Simulation summary

With EV93, we obtain for a Zn$_{\mathrm{Fe}}$ center (site 2 of 2) in HFeO$_2$ (P1, #1) (1/16 substitution) a net spin moment of the cell of 2.008 μB and a largest spin moment on one atom of 3.874 μB.
With PBEsol, we obtain for Ag substituting for Ta in Ta2Si (I4/mcm) (1 in 16) a substitution energy of 2.0 eV.
Calculations on Ba$_2$AuO$_4$ (I4/mmm, #139) with PBEsol yield a bulk modulus of 110 GPa.
Calculations on a Zn$_{\mathrm{Al}}^{0}$ center in Zn$_3$Al (P4/mmm, #123) (in the aluminum-rich limit, using a cell of 32 atoms) with PBEsol (remark: doubtful) yield a formation energy of -0.1 eV.